First-principles data

gaseous W(iPr-amd)(C5Me5)(C3H9NSi) (C3H9NSi has SMILES C[Si](C)(C)[N-2]), from the crystalline phase in P21/c with Z_prim = 8 / r2SCAN on an unrelaxed geometry taken from a crystal / energy gap E(S = 1) − E(S = 0): 185 kJ/mol
isolated Pt adatom on Ir(111) at an A step (square microfacet) / transition-state theory on r2SCAN+rVV10 (remark: this method missed its lab check on barriers) / edge-diffusion jump rate per path along the base of the step at 25 °C: 0.0071 s⁻¹ / edge-diffusion jump rate per path along the base of the step at 100 °C: 6.5 s⁻¹ / edge-diffusion jump rate per path along the base of the step at 250 °C: 15000 s⁻¹ / edge-diffusion jump rate per path along the base of the step at 400 °C: 1.1e+06 s⁻¹
cubic MgO (#225), oxygen-vacancy-assisted migration of oxygen-site sulfur, path: the lowest for long-range travel, charge 0 / HSE06 hybrid DFT (remark: a rival form or path lies close; not checked against measurements) / migration volume (positive if pressure raises the barrier): 8.4 Å3 / strain derivative of the migration barrier for biaxial strain in the (001) plane (tensile positive), minimum over orientations: -193 meV/% / strain derivative of the migration barrier for biaxial strain in the (001) plane (tensile positive), maximum over orientations: -82 meV/% / minimum strain derivative of the migration barrier over orientations, uniaxial stress along [110] (tensile strain positive): -206 meV/% / largest (most positive) strain coefficient of the migration energy among orientations, under uniaxial tension along [110]: 22 meV/%
wurtzite ZnO(10-10) fluorinated to 11.9 F/nm², F atom (in C5HF6O2; bonded to C; one of 6 alike) of reacted hexafluoroacetylacetone (enol) (split into C5HF6O2 (on Zn) and H (on O)), surface coverage 0.75 nm⁻² / PBEsol ΔSCF on r2SCAN+rVV10 geometries (remark: its lab check passed, but had no case like this; the surface is metastable, as it has a lower form; other products may be lower) / F 1s binding energy (referenced to the vacuum level of the adsorbate-free surface, calibrated to one measured line): 693.80 eV
antipolar Pbca-ZrO2 with 3.12% of the host cations replaced by zinc and 3.12% by tungsten, stress-free, Zr30ZnWO64 SQS supercell, one configuration / r2SCAN+rVV10 / Q_Bader(Zn), mean: 1.42 e / Q_Bader(Zr), mean: 2.69 e / Q_Bader(W), mean: 3.14 e / Q_Bader(O), mean: -1.33 e
elementary step HCOOH* ⟶ COOH* + H* on a Ru(0001) surface precovered with 4-isopropyltoluene at 0.6 nm⁻², 1.59 nm² cell, cymene: p-cymene / RPBE//rev-vdW-DF2 (remark: not checked against measurements) / energy of reaction with all species adsorbed separately: -0.65 eV
free-standing (001) slab of antipolar orthorhombic (Pbca) Hf0.5Zr0.5O2 with 6 cation layers, indices relative to a 10.0 × 5.2 × 5.1 Å cell, Hf and Zr ordered in alternate planes, without passivation, 2 La_Hf and 1 O vacancy per 53 Å² cell, dopants in the slab's central layers / one-shot HSE06 on r2SCAN+rVV10 orbitals and geometries (remark: not checked against measurements; the doped film is only metastable; the k-mesh can miss a band edge) / depth of the valence band maximum below the higher of the two surface vacuum levels: 7.88 eV / depth of the valence band maximum below the lower of the two surface vacuum levels: 7.32 eV / higher-vacuum-level-side electron affinity: 3.14 eV / EA (lower-vacuum-level face): 2.59 eV / calculated band gap (counting any surface states): 4.7 eV
amorphous HfO2 film on amorphous In3GaZn2O8, In atom (bonded to 4 O at 2.06 to 2.35 Å and 1 In at 2.82 Å; 2.0 Å from the defect's centre; 3.8 Å into the amorphous In3GaZn2O8 from the interface) at an O vacancy (charge 0; 4.0 Å into the amorphous In3GaZn2O8 from the interface) in a stack / HSE06 ΔSCF (remark: atoms' shifts narrowly missed their lab check; one small model of the interface; includes a wider rearrangement of the stack; atoms move off their sites; the defect has rebonded away from its first site) / core-level shift (CLS) of In 3d from its mean binding energy inside the pristine (defect-free) amorphous In3GaZn2O8: -0.14 eV